bare NiAl(110) surface, reaction Hf(NMe2)4 → C8H23HfN4* + H* (by C-H scission; Hf(NMe2)4 = tetrakis(dimethylamido)hafnium) at a full inhibitor layer of aniline (bound by aniline → C6H6N* + ½ H2; 4.3 per nm²), at a gas pressure of 10 Pa, in a 0.92 nm² simulation cell by transition-state theory on optB88-vdW//r2SCAN+rVV10 (remark: not checked against measurements; a higher saddle may lie on the way; an unconfirmed saddle; the inhibitors move aside, over an unknown barrier; with estimated vibrations) → log10 of the net rate per site in s⁻¹ at 150 °C, ignoring competing reactions -31.8, log10 of the net rate per site in s⁻¹ at 250 °C, ignoring competing reactions -27.0, log10 of the net rate per site in s⁻¹ at 350 °C, ignoring competing reactions -23.7
bare Ru(0001) slab, reaction Ru(dmpd)2 → C14H21Ru* + H* (by C-H scission; Ru(dmpd)2 = bis(2,4-dimethylpentadienyl)ruthenium) at a full inhibitor layer of acetylacetone (enol) (bound by Hacac → C5H7O2* + ½ H2; 2.5 per nm²), at a gas pressure of 10 Pa, in a 1.57 nm² simulation cell by transition-state theory on rev-vdW-DF2//r2SCAN+rVV10 (remark: not checked against measurements; an unconfirmed saddle; assumes that the H is carried off; the inhibitors move aside, over an unknown barrier; with estimated vibrations) → log10 of the net rate per site in s⁻¹ at 150 °C, ignoring competing reactions -6.6, log10 of the net rate per site in s⁻¹ at 250 °C, ignoring competing reactions -5.9, log10 of the net rate per site in s⁻¹ at 350 °C, ignoring competing reactions -5.4
methyl-terminated amorphous SiO$_{2}$ with residual OH (2.8 Si-CH$_{3}$ and 1.4 OH per nm²), a model of SiOCH, reaction O-H* + MoF6 → O-MoF5* + HF, at a gas pressure of 10 Pa, in a 1.45 nm² simulation cell by transition-state theory on ωB97M-V//r2SCAN+rVV10 (remark: r2SCAN+rVV10 missed its lab check on sticking probabilities; one patch of a glass that a learned potential made; the slab may have a lower form) → log10 of the net rate per site in s⁻¹ at 150 °C, ignoring competing reactions -5.7, log10 of the net rate per site in s⁻¹ at 250 °C, ignoring competing reactions -4.7, log10 of the net rate per site in s⁻¹ at 350 °C, ignoring competing reactions -4.0, log10 of the net rate per site in s⁻¹ at 450 °C, ignoring competing reactions -3.5
amorphous Al2O3 with 7.2 OH per nm², reaction [C2H3O2]* + WF6 → F* + [C2H3O2]WF5* at a full inhibitor layer of acetic acid (bound by AcOH + OH* → C2H3O2* + H2O; 5.4 per nm²), 1.11 nm² cell, gas at 10 Pa by transition-state theory on rev-vdW-DF2//r2SCAN+rVV10 (remark: not checked against measurements; an unconfirmed saddle; one patch of a glass that a learned potential made; other bonds change too; the product can fall back, so it assumes a further step that takes 1 s; the reference layer relaxed to a lower form; the slab has a lower form; with estimated vibrations) → log10 of the net rate per site in s⁻¹ at 250 °C, ignoring competing reactions -18.5, log10 of the net rate per site in s⁻¹ at 400 °C, ignoring competing reactions -17.3, log10 of the net rate per site in s⁻¹ at 550 °C, ignoring competing reactions -16.5
bare TiN(100), reaction [C5H9O2]* + MoCl5 → Cl* + [C5H9O2]MoCl4* at a full inhibitor layer of pivalic acid (bound by tBuCOOH → C5H9O2* + ½ H2; 3.9 per nm²), less one molecule per cell,, 1.78 nm² cell, gas at 10 Pa by transition-state theory on optB88-vdW//r2SCAN+rVV10 (remark: not checked against measurements; each molecule is taken to wait as the bound ion; from a constrained structure, not a true saddle; the adsorbed precursor is ionized, so this holds only at about one per cell; the final products' energy is unknown; with estimated vibrations) → log10 of the net rate per site in s⁻¹ at 250 °C, ignoring competing reactions -16.4, log10 of the net rate per site in s⁻¹ at 400 °C, ignoring competing reactions -12.6, log10 of the net rate per site in s⁻¹ at 550 °C, ignoring competing reactions -10.7
amorphous Si$_{3}$N$_{4}$ film surface with NH$_{2}$ and NH site densities of 4.3 and 4.3 nm⁻², respectively, reaction [C2H2N3]* + MoCl5 → Cl* + [C2H2N3]MoCl4 at a full inhibitor layer of 1,2,4-triazole (bound by triazole + NH2* → C2H2N3* + NH3; 3.4 per nm²), at a gas pressure of 10 Pa, in a 1.16 nm² simulation cell by transition-state theory on r2SCAN+rVV10 (remark: not checked against measurements; from a constrained structure, not a true saddle; its edge-sharing tetrahedra may be unusually reactive; one patch of a glass that a learned potential made; the slab has a lower form; with estimated vibrations) → log10 of the net rate per site in s⁻¹ at 250 °C, ignoring competing reactions -11.9, log10 of the net rate per site in s⁻¹ at 400 °C, ignoring competing reactions -9.7, log10 of the net rate per site in s⁻¹ at 550 °C, ignoring competing reactions -8.2
bare Cu(111), reaction Hf(NMe2)4 → Hf(NMe2)3* + NMe2* (Hf(NMe2)4 = tetrakis(dimethylamido)hafnium) at a full inhibitor layer of 1,3-dimethylimidazol-2-ylidene (bound by IMe → C5H7N2* + ½ H2; 3.4 per nm²), 1.48 nm² cell, gas at 10 Pa by transition-state theory on rev-vdW-DF2//r2SCAN+rVV10 (remark: not checked against measurements; from a constrained structure, not a true saddle; the final products' energy is unknown; the inhibitors move aside, over an unknown barrier; with estimated vibrations) → log10 of the net rate per site in s⁻¹ at 150 °C, ignoring competing reactions -44.9, log10 of the net rate per site in s⁻¹ at 250 °C, ignoring competing reactions -37.3, log10 of the net rate per site in s⁻¹ at 350 °C, ignoring competing reactions -32.2
amorphous TiO$_{2}$ with 4.1×10¹⁴ OH/cm², reaction MoCl5 → MoCl4* + Cl* at a full inhibitor layer of bis(dimethylamino)dimethylsilane (bound by SiMe2(NMe2)2 + H* → SiC4H12N* + C2H7N; 2.0 per nm²), at a gas pressure of 10 Pa, in a 1.46 nm² simulation cell by transition-state theory on optB88-vdW//r2SCAN+rVV10 (remark: not checked against measurements; in the adsorbed product the ligand only bridges to the surface; one patch of a glass that a learned potential made; the adsorbed precursor is ionized, so this holds only at about one per cell; the product can fall back, so it assumes a further step that takes 1 s; with estimated vibrations) → log10 of the net rate per site in s⁻¹ at 250 °C, ignoring competing reactions -6.7, log10 of the net rate per site in s⁻¹ at 400 °C, ignoring competing reactions -8.3, log10 of the net rate per site in s⁻¹ at 550 °C, ignoring competing reactions -9.4
bare Mo(110), reaction [C2H5O]* + Mo(NtBu)2(NMe2)2 → NMe2* + [C2H5O]Mo(NtBu)2(NMe2) (Mo(NtBu)2(NMe2)2 = bis(tert-butylimido)bis(dimethylamido)molybdenum) at a full inhibitor layer of ethanol (bound by EtOH → C2H5O* + ½ H2; 5.9 per nm²), 1.54 nm² cell, gas at 10 Pa by transition-state theory on r2SCAN+rVV10 (remark: not checked against measurements; from a constrained structure, not a true saddle; the separated products may be too high; with estimated vibrations) → log10 of the net rate per site in s⁻¹ at 150 °C, ignoring competing reactions -16.8, log10 of the net rate per site in s⁻¹ at 250 °C, ignoring competing reactions -14.8, log10 of the net rate per site in s⁻¹ at 350 °C, ignoring competing reactions -13.5
amorphous WO$_{3}$ slab with a surface OH density of 4.1 per nm², modeling the native oxide on tungsten, reaction Hf(NMe2)4 → HfC8H24N4(H2)* (in which the surface's O-H bond parts, with what it took from the surface in brackets; Hf(NMe2)4 = tetrakis(dimethylamido)hafnium), at a gas pressure of 10 Pa, in a 1.46 nm² simulation cell by transition-state theory on HSE06-D3(BJ)//r2SCAN+rVV10 (remark: r2SCAN+rVV10 missed its lab check on sticking probabilities; no saddle was found; one patch of a glass that a learned potential made; the product can fall back, so it assumes a further step that takes 1 s) → log10 of the net rate per site in s⁻¹ at 150 °C, ignoring competing reactions 4.1, log10 of the net rate per site in s⁻¹ at 250 °C, ignoring competing reactions 4.1, log10 of the net rate per site in s⁻¹ at 350 °C, ignoring competing reactions 4.0, log10 of the net rate per site in s⁻¹ at 450 °C, ignoring competing reactions 4.0
amorphous HfO2 with 6.7 OH per nm², reaction O-H* + Hf(OtBu)4 → O-Hf(OtBu)3* + tBuOH (Hf(OtBu)4 = tetrakis(tert-butoxo)hafnium) at a full inhibitor layer of bis(dimethylamino)dimethylsilane (bound by SiMe2(NMe2)2 + H* → SiC4H12N* + C2H7N; 1.7 per nm²), less one molecule per cell,, 1.19 nm² cell, gas at 10 Pa by transition-state theory on ωB97M-V//r2SCAN+rVV10 (remark: not checked against measurements; crowded by its periodic images; one patch of a glass that a learned potential made; with estimated vibrations) → log10 of the net rate per site in s⁻¹ at 150 °C, ignoring competing reactions 4.1, log10 of the net rate per site in s⁻¹ at 250 °C, ignoring competing reactions 3.8, log10 of the net rate per site in s⁻¹ at 350 °C, ignoring competing reactions 2.2
amorphous Ta$_{2}$O$_{5}$ with 4.7×10¹⁴ OH/cm², reaction O-H* + Ru(tmm)(CO)3 → O-Ru(CO)3(tmm·H)* (Ru(tmm)(CO)3 = tricarbonyl(trimethylenemethane)ruthenium) at a full inhibitor layer of trimethoxy(propyl)silane (bound by Si(nPr)(OMe)3 + H* → SiC5H13O2* + CH4O; 1.6 per nm²), at a gas pressure of 10 Pa, in a 1.27 nm² simulation cell by transition-state theory on r2SCAN+rVV10 (remark: not checked against measurements; a higher saddle may lie on the way; an unconfirmed saddle; one patch of a glass that a learned potential made; the product can fall back, so it assumes a further step that takes 1 s; the slab has a lower form; with estimated vibrations) → log10 of the net rate per site in s⁻¹ at 150 °C, ignoring competing reactions -9.9, log10 of the net rate per site in s⁻¹ at 250 °C, ignoring competing reactions -8.9, log10 of the net rate per site in s⁻¹ at 350 °C, ignoring competing reactions -9.7